Within AMSET without the carriers' screening of phonons (r2SCAN's bands fitted to HSE06's, with spin-orbit coupling), MgZn3Te4 in I-42m is found to have a polar optical phonon (POP) fraction of intrinsic hole scattering at 900 K of 93 %, an AMSET peak σS² along the most favorable axis divided by σS² along the least favorable axis at equal p-type doping and 900 K of 1.1, a maximum p-type power factor along the best axis at 900 K from AMSET of 16.4 μW/(cm K²), an electrical conductivity σ computed with AMSET for 10¹⁹ cm⁻³ hole doping at 900 K of 23 S/cm and a μp from AMSET at 900 K and 10¹⁹ holes/cm³ of 14 cm²/Vs.
Sr3Sn2O7 in Cmc21 was studied in AMSET without the carriers' screening of phonons (r2SCAN's bands fitted to HSE06's, with spin-orbit coupling), where its polar optical phonon (POP) fraction of intrinsic hole scattering at 900 K equals 98 %, its AMSET peak σS² along the most favorable axis divided by σS² along the least favorable axis at equal p-type doping and 900 K equals 2.5, its maximum p-type power factor along the best axis at 900 K from AMSET equals 1.2 μW/(cm K²), its electrical conductivity σ computed with AMSET for 10¹⁹ cm⁻³ hole doping at 900 K equals 0.00 S/cm and its μp from AMSET at 900 K and 10¹⁹ holes/cm³ equals 0.0 cm²/Vs.
CdCN2 in R-3m was studied in AMSET without the carriers' screening of phonons (r2SCAN's bands fitted to HSE06's, with spin-orbit coupling), where its polar optical phonon (POP) fraction of intrinsic hole scattering at 900 K equals 97 %, its AMSET peak σS² along the most favorable axis divided by σS² along the least favorable axis at equal p-type doping and 900 K equals 1.8, its maximum p-type power factor along the best axis at 900 K from AMSET equals 22.3 μW/(cm K²), its electrical conductivity σ computed with AMSET for 10¹⁹ cm⁻³ hole doping at 900 K equals 3 S/cm and its μp from AMSET at 900 K and 10¹⁹ holes/cm³ equals 2 cm²/Vs.
Within AMSET without the carriers' screening of phonons (r2SCAN's bands fitted to HSE06's, with spin-orbit coupling), Ba4In6O13 in Iba2 is found to have a polar optical phonon (POP) fraction of intrinsic hole scattering at 900 K of 97 %, an AMSET peak σS² along the most favorable axis divided by σS² along the least favorable axis at equal p-type doping and 900 K of 825.1, a maximum p-type power factor along the best axis at 900 K from AMSET of 3.2 μW/(cm K²), an electrical conductivity σ computed with AMSET for 10¹⁹ cm⁻³ hole doping at 900 K of 5 S/cm and a μp from AMSET at 900 K and 10¹⁹ holes/cm³ of 3 cm²/Vs.